First-principles data

Ru2Ir, thin (0001)-oriented layer, approx. thickness: 13 Å, orientation: {111} (parent cubic basis) by RPBE → work function 4.80 eV
PdZnAl4(100) (I422, No. 97), film 12.4 angstroms in thickness by DFT-PBE → work function 4.28 eV
MoNbAs2(10-10) (P-3m1, No. 164), film 5.8 angstroms in thickness by DFT-PBE → work function 4.57 eV
Al3Ag(111) (Pm-3m, No. 221), film 14.1 angstroms in thickness by RPBE → work function 3.81 eV
Ag3Pt(111) (Pm-3m, No. 221), film 9.3 angstroms in thickness by DFT-r2SCAN → work function 4.76 eV
hcp Cd(10-10), film 10.2 angstroms in thickness by RPBE+D3 → work function 3.88 eV [lab value: Cd (P63/mmc): work function 3.94 eV (photoelectric)]
InCu3O2(100) (P2, No. 3), film 13.7 angstroms in thickness by PBE+U (remark: doubtful) → work function 3.80 eV
Hf2ZrCN2(10-10) (P-3m1, No. 164), film 8.4 angstroms in thickness by DFT-r2SCAN → work function 3.87 eV
MoTe2, Sb_Te center in a sheet, Sb doping level: 12.5% by SCAN (remark: doubtful) → work function 4.98 eV
PdPtSbI (P3m1), (11-20) surface, 4.2 Å film by r²SCAN+SOC → work function 4.54 eV
PtNi3Al4 (P4/mmm), (110) surface, 8.2 Å film by DFT (LDA) → work function 4.77 eV
ZrGa2(010) (Cmmm, No. 65), film 19.5 angstroms in thickness by DFT (LDA) → work function 4.21 eV
YbSi(001) (Cmcm, No. 63), film 9.6 angstroms in thickness by DFT-r2SCAN → work function 3.53 eV
GeSe, Sb_Se center in a sheet, substituted fraction x = 1/18 by DFT-HSE06 → work function 4.70 eV
Li2AgCd, thin (100)-oriented layer, ~11 Å thick ({110} of the parent cubic lattice), outermost Ag replaced by Cu by DFT-PBE → work function 3.32 eV
Ti2STeSe2, free-standing 2D crystal by DFT-PBE (remark: doubtful) → work function 5.15 eV
ZrTi4N5(001) (I4/m, No. 87), film 6.5 angstroms in thickness by DFT-PBE → work function 2.77 eV
Si3C (R3m), (11-20) surface, 9.9 Å film by DFT-PBE → work function 4.62 eV
TiSnS2Se2 (C2/m), sheet, 2 layers by DFT-r2SCAN → work function 6.09 eV
Nb2SiC(110) (P4/mmm, No. 123), film 7.3 angstroms in thickness by optB88-vdW → work function 4.58 eV
NbAs2(100) (C2/m, No. 12), film 4.1 angstroms in thickness by DFT-PBEsol → work function 5.04 eV
Sr2CuO2I2 (I4/mmm, No. 139), free-standing 2D crystal, 2 ML by PBE+D3(BJ) → work function 5.92 eV
TaNbP2 (Imm2), (010) surface, 8.4 Å film by DFT-PBE → work function 4.72 eV
Mn2NiZn(110) (P4/mmm, No. 123), film 4.1 angstroms in thickness by DFT-PBE → work function 4.36 eV
SnCu, thin (10-10)-oriented layer, roughly 7 Å in thickness, outermost Sn sites occupied by Ta by RPBE → work function 4.49 eV
corundum-type Ti2O3(0001) (R-3c, No. 167), film 9.3 angstroms in thickness by DFT-PBEsol → work function 3.19 eV [lab value: Ti2O3 (R-3c): work function 3.9 eV (single crystal, (10-12) face, UHV cleaved)]
WC-type MoN(11-20) (P-6m2, No. 187), film 7.2 angstroms in thickness by DFT-PBEsol → work function 4.25 eV [lab value: MoN (phase not stated): work function 5.33 eV (capacitor top electrode material)]
Rb2SbCl6, thin (111)-oriented layer, thickness ≈ 12 Å by BLYP → work function 5.07 eV
orthorhombic NiGe(100), film 13.3 angstroms in thickness by DFT (LDA) → work function 4.88 eV
TiSnSe (P3m1), (11-20) surface, 8.4 Å film by DFT (LDA) → work function 4.67 eV
Hf2Ag(100) (I4/mmm, No. 139), film 8.0 angstroms in thickness by DFT-PBEsol → work function 3.07 eV
MoSeTe (P2_1/m, No. 11), free-standing 2D crystal, 2 ML by DFT-PBE → work function 4.70 eV